Computed values

Task: estimate the a collision-limit estimate on ωB97M-V//PBE0-D3(BJ) result for the gas-phase reaction WCl4(NMe2)2 → WCl4(NMe2) + NMe2 (remark: not checked against measurements; unsure, as CCSD(T) disagrees).
Answer: maximum possible log10 k∞ at 200 °C, k∞ in s⁻¹ 0.3, maximum possible log10 k∞ at 300 °C, k∞ in s⁻¹ 3.8 and maximum possible log10 k∞ at 400 °C, k∞ in s⁻¹ 6.2

Q: What does a collision-limit estimate on r²SCAN-D4//PBE0-D3(BJ) give for the gas-phase reaction MnBr → Mn + Br (remark: not checked against measurements)?
A: The maximum possible log10 k∞ at 200 °C, k∞ in s⁻¹ is -23.6, the maximum possible log10 k∞ at 300 °C, k∞ in s⁻¹ is -17.0 and the maximum possible log10 k∞ at 400 °C, k∞ in s⁻¹ is -12.4.

Task: estimate the a collision-limit estimate on ωB97M-V//PBE0-D3(BJ) result for the gas-phase reaction P(NEt2)3 → P(NEt2)2 + NEt2 (remark: not checked against measurements).
Answer: maximum possible log10 k∞ at 200 °C, k∞ in s⁻¹ -9.5, maximum possible log10 k∞ at 300 °C, k∞ in s⁻¹ -4.1 and maximum possible log10 k∞ at 400 °C, k∞ in s⁻¹ -0.4

Task: estimate the a collision-limit estimate on ωB97M(2)//PBE0-D3(BJ) result for the gas-phase reaction Hf(NHtBu)(OMe)3 → Hf(OMe)3 + NHtBu (remark: not checked against measurements).
Answer: maximum possible log10 k∞ at 200 °C, k∞ in s⁻¹ -23.9, maximum possible log10 k∞ at 300 °C, k∞ in s⁻¹ -15.9 and maximum possible log10 k∞ at 400 °C, k∞ in s⁻¹ -10.3

Task: estimate the a collision-limit estimate on ωB97M(2)//PBE0-D3(BJ) result for the gas-phase reaction AlCl2 → AlCl + Cl (remark: not checked against measurements).
Answer: maximum possible log10 k∞ at 200 °C, k∞ in s⁻¹ -15.9, maximum possible log10 k∞ at 300 °C, k∞ in s⁻¹ -10.5 and maximum possible log10 k∞ at 400 °C, k∞ in s⁻¹ -6.7

Task: estimate the a collision-limit estimate on ωB97M-V//PBE0-D3(BJ) result for the gas-phase reaction ZrFCl3 → ZrFCl2 + Cl (remark: not checked against measurements).
Answer: maximum possible log10 k∞ at 200 °C, k∞ in s⁻¹ -35.6, maximum possible log10 k∞ at 300 °C, k∞ in s⁻¹ -26.5 and maximum possible log10 k∞ at 400 °C, k∞ in s⁻¹ -20.0

Task: estimate the a collision-limit estimate on r²SCAN-D4//PBE0-D3(BJ) result for the gas-phase reaction BMe(NMe2)2 → B(NMe2)2 + Me (remark: not checked against measurements).
Answer: maximum possible log10 k∞ at 200 °C, k∞ in s⁻¹ -23.7, maximum possible log10 k∞ at 300 °C, k∞ in s⁻¹ -16.3 and maximum possible log10 k∞ at 400 °C, k∞ in s⁻¹ -11.2

Q: What does a collision-limit estimate on CCSD(T)//PBE0-D3(BJ) give for the gas-phase reaction SeMe(SMe) → SeMe + SMe (remark: not checked against measurements)?
A: The maximum possible log10 k∞ at 200 °C, k∞ in s⁻¹ is -7.9, the maximum possible log10 k∞ at 300 °C, k∞ in s⁻¹ is -3.4 and the maximum possible log10 k∞ at 400 °C, k∞ in s⁻¹ is -0.3.

Q: What does a collision-limit estimate on r²SCAN-D4//PBE0-D3(BJ) give for the gas-phase reaction Pd(PMe3)4 → Pd(PMe3)3 + PMe3 (remark: not checked against measurements)?
A: The maximum possible log10 k∞ at 200 °C, k∞ in s⁻¹ is 11.4.

Task: estimate the a collision-limit estimate on CCSD(T)//PBE0-D3(BJ) result for the gas-phase reaction [MgF2]2 → 2 MgF2 (remark: not checked against measurements).
Answer: maximum possible log10 k∞ at 200 °C, k∞ in s⁻¹ -11.0, maximum possible log10 k∞ at 300 °C, k∞ in s⁻¹ -6.1 and maximum possible log10 k∞ at 400 °C, k∞ in s⁻¹ -2.7

Task: estimate the a collision-limit estimate on CCSD(T)//PBE0-D3(BJ) result for the gas-phase reaction Cu(acac)(vtms) → Cu(acac) + SiMe3(vinyl) (acac: acetylacetonato, vtms: vinyltrimethylsilane) (remark: not checked against measurements).
Answer: maximum possible log10 k∞ at 200 °C, k∞ in s⁻¹ -0.6, maximum possible log10 k∞ at 300 °C, k∞ in s⁻¹ 2.9 and maximum possible log10 k∞ at 400 °C, k∞ in s⁻¹ 5.4

Q: What does a collision-limit estimate on ωB97M-V//PBE0-D3(BJ) give for the gas-phase reaction SbCl2(OEt) → SbCl2 + OEt (remark: not checked against measurements)?
A: The maximum possible log10 k∞ at 200 °C, k∞ in s⁻¹ is -13.3, the maximum possible log10 k∞ at 300 °C, k∞ in s⁻¹ is -7.5 and the maximum possible log10 k∞ at 400 °C, k∞ in s⁻¹ is -3.5.